Computed values

Compound, Symmetry, System, Theory, Shear modulus [GPa], Young's modulus [GPa]
alpha-dibismuth trimolybdenum dodecaoxide, -, -, r²SCAN+rVV10, 33, 84
YFe5P3, Pnma, -, r2SCAN, 73, 184
tetragonal Cr4Mg2ScLiSi4, P4/nmm, -, r2SCAN, 39, 99
Hf2Zr2CN3, R-3m, -, r2SCAN, 175, 429
CaCuO2, Cmmm, -, r²SCAN+U, 40, 109
tetragonal Sr2Sb, I4/mmm, -, r²SCAN+rVV10, 23, 55
orthorhombic MnN2H4SO4, Pccn, -, r2SCAN, 24, 59
cubic AlVTi2, Fm-3m, spin-unpolarized, r2SCAN, 40.4, 110
KNaBaSrIr6Ge6, P4mm, -, r2SCAN, 37, 91
rhombohedral VScO3, R-3, -, r2SCAN, 82, 216
orthorhombic FeTi4C3, Pmma, -, r2SCAN, 97, 242
monoclinic Ca2C3, C2/m, -, r2SCAN, 45, 114
tetragonal Th3La2, I4/mmm, -, r²SCAN+rVV10, 28.5, 69
BeReN3, C2/m, -, r2SCAN, 14, 39
cubic Mn4MoTi, F-43m, -, r2SCAN, 83, 195
hexagonal CrTiGe, P-62m, -, r2SCAN, 88, 212
tetragonal BeCo2, I4/mcm, -, r2SCAN, 102, 260
trigonal SbAsSe3, P31, -, r²SCAN+rVV10, 12, 29
tetragonal Ga2Sc3LiH4, P4/mmm, -, r2SCAN, 59, 143
tetragonal ZnFeBaP2, P4/nmm, -, r2SCAN, 40, 99
Ti2MoMn2AlC4, P-6m2, -, r2SCAN, 144, 356
Nb2BN, Cmcm, -, r2SCAN, 187.4, 465
SrCaThPo4, P2/m, -, r2SCAN, 15, 37
MgTiNi2, Fm-3m, -, r2SCAN, 56.3, 149